- GeTe2 (space group P-3m1, no. 164): SCAN+rVV10 density of states within about 0.2 eV of the Fermi level 0.532 states/eV per atom, mean Fermi velocity 11.69 10⁵ m/s
- MgLa2Ag (space group Fm-3m): AM05 density of states within about 0.2 eV of the Fermi level 1.262 states/eV per atom, mean Fermi velocity 3.032 10⁵ m/s
- VPt2Al (space group Fm-3m, no. 225), using the VNi2Al cell parameters: DFT (PBEsol) density of states within about 0.2 eV of the Fermi level 1.102 states/eV per atom, mean Fermi velocity 3.266 10⁵ m/s, spin polarisation near the Fermi level 15.81 %
- Rb2NaZnF6 (space group Fm-3m, no. 225): hybrid DFT (HSE06) (remark: doubtful: the average over energy may be far from the value at the Fermi level itself, and can even change the other way) density of states within about 0.2 eV of the Fermi level 0.660 states/eV per atom
- Co2Si (space group P-62m, no. 189): DFT (r2SCAN) density of states within about 0.2 eV of the Fermi level 0.225 states/eV per atom, spin polarisation near the Fermi level 2.92 %, largest spin moment on one atom 1.399 μB
- WPt2Ni (space group I4/mmm, no. 139): rev-vdW-DF2 density of states within about 0.2 eV of the Fermi level 0.717 states/eV per atom, mean Fermi velocity 3.369 10⁵ m/s
- L12 Ag3In: SCAN density of states within about 0.2 eV of the Fermi level 0.291 states/eV per atom, mean Fermi velocity 12.65 10⁵ m/s
- WMoSn (space group I4/mmm, no. 139), pressurized to 3 GPa: hybrid DFT (HSE06) density of states within about 0.2 eV of the Fermi level 0.218 states/eV per atom
- AuAg3 (space group I4/mmm, no. 139): DFT (PBEsol) density of states within about 0.2 eV of the Fermi level 0.267 states/eV per atom, mean Fermi velocity 12.88 10⁵ m/s, Drude plasma energy (mean over directions) 8.409 eV, Drude plasma energy (in the basal plane) 8.335 eV, Drude plasma energy (along c) 8.556 eV, resistivity times mean free path, ρλ (mean over directions) 9.230 10⁻¹⁶ Ω m²
- Ga2Se2Te (space group R-3m, no. 166), under biaxial strain of +0.5% in the (0001) plane: DFT (LDA) density of states within about 0.2 eV of the Fermi level 0.307 states/eV per atom, energy relative to the unstrained cell 0.433 meV/atom, mean in-plane stress, positive in tension 0.640 GPa
- WPdPt (space group Cmcm, no. 63), under biaxial strain of +3.6% in the (100) plane: DFT (r2SCAN) density of states within about 0.2 eV of the Fermi level 0.604 states/eV per atom, energy relative to the unstrained cell 64.78 meV/atom, mean in-plane stress, positive in tension 18.03 GPa
- Cu3Au-type Ni3Sn: LDA+SOC density of states within about 0.2 eV of the Fermi level 0.691 states/eV per atom
- SrPtCu (space group P-6m2, no. 187): DFT (r2SCAN) density of states within about 0.2 eV of the Fermi level 0.353 states/eV per atom, mean Fermi velocity 7.135 10⁵ m/s, Drude plasma energy (mean over directions) 4.686 eV, Drude plasma energy (in the basal plane) 5.212 eV, Drude plasma energy (along c) 3.395 eV, resistivity times mean free path, ρλ (mean over directions) 16.88 10⁻¹⁶ Ω m²
- AgAl6 (space group C2/m, no. 12): DFT (PBEsol) density of states within about 0.2 eV of the Fermi level 0.395 states/eV per atom
- Mo4GeC2Sb (space group P-6m2, no. 187): hybrid DFT (HSE06) density of states within about 0.2 eV of the Fermi level 0.395 states/eV per atom
- Y2LiSb4 (space group P-4m2, no. 115), using the Y2ZnSb4 cell parameters: optPBE-vdW density of states within about 0.2 eV of the Fermi level 0.400 states/eV per atom
- ordered NbS0.5Se1.5 (space group P3m1, no. 156): HSE06+D3(BJ) density of states within about 0.2 eV of the Fermi level 0.704 states/eV per atom
- TaPd2 (space group Cmcm), +0.8% biaxial strain in the (001) plane: DFT (PBEsol) density of states within about 0.2 eV of the Fermi level 0.666 states/eV per atom, energy relative to the unstrained cell 2.869 meV/atom, mean in-plane stress, positive in tension 3.166 GPa
- CaIr2SiGe (space group I4mm, no. 107): DFT (PBEsol) density of states within about 0.2 eV of the Fermi level 0.279 states/eV per atom, shear modulus (Hill average) 85.25 GPa, Young's modulus (Hill average) 213.6 GPa, elastic constant C11 273.9 GPa, elastic constant C12 108.6 GPa, elastic constant C13 79.69 GPa
- ScPdGe (space group P-62m, no. 189): DFT (r2SCAN) density of states within about 0.2 eV of the Fermi level 0.536 states/eV per atom
- CaMg6Sc (space group P-6m2): hybrid DFT (HSE06) density of states within about 0.2 eV of the Fermi level 0.668 states/eV per atom
- Ti3Sn (space group Pmmn): PBEsol+SOC density of states within about 0.2 eV of the Fermi level 1.111 states/eV per atom
- Sc2ZrN3 (space group Immm): rev-vdW-DF2 density of states within about 0.2 eV of the Fermi level 0.189 states/eV per atom
- CrNb (space group Pm-3m, no. 221), using the TiNb cell parameters: mBEEF density of states within about 0.2 eV of the Fermi level 1.153 states/eV per atom, mean Fermi velocity 3.955 10⁵ m/s, spin polarisation near the Fermi level -77.71 %, largest spin moment on one atom 1.915 μB
- CaPtPb2O6 (space group Cmmm): r2SCAN+SOC (remark: doubtful) density of states within about 0.2 eV of the Fermi level 0.165 states/eV per atom
- Ir5Al3 (space group Cmmm, no. 65), using the Pt5Al3 cell parameters: vdW-DF-cx density of states within about 0.2 eV of the Fermi level 0.834 states/eV per atom
- CrIr3 (space group Pm-3m): r2SCAN+SOC density of states within about 0.2 eV of the Fermi level 0.684 states/eV per atom, largest spin moment on one atom 2.479 μB, largest orbital moment on one atom, in size 0.079 μB
- Pd5AgS (space group P4/mmm): hybrid DFT (HSE06) (remark: doubtful) density of states within about 0.2 eV of the Fermi level 0.322 states/eV per atom
- CaZr2Ir2 (space group I4/mmm, no. 139), under biaxial strain of +3% in the (001) plane: rev-vdW-DF2 density of states within about 0.2 eV of the Fermi level 0.783 states/eV per atom, energy relative to the unstrained cell 18.45 meV/atom, mean in-plane stress, positive in tension 4.248 GPa
- Ti2Rh (space group I4/mmm, no. 139): DFT (LDA) density of states within about 0.2 eV of the Fermi level 0.512 states/eV per atom, mean Fermi velocity 3.879 10⁵ m/s
- V2TaNbC4 (space group P2/m, no. 10): DFT (PBEsol) density of states within about 0.2 eV of the Fermi level 0.414 states/eV per atom, shear modulus (Hill average) 225.4 GPa, Young's modulus (Hill average) 548.3 GPa, Poisson's ratio (Hill average) 0.216, longitudinal speed of sound in a polycrystal 8.371 km/s, transverse speed of sound in a polycrystal 5.036 km/s
- NbWSe3Te (space group P3m1, no. 156): BEEF-vdW density of states within about 0.2 eV of the Fermi level 0.604 states/eV per atom, shear modulus (Hill average) 16.28 GPa, Young's modulus (Hill average) 40.14 GPa, elastic constant C11 117.2 GPa, elastic constant C12 37.77 GPa, elastic constant C13 1.31 GPa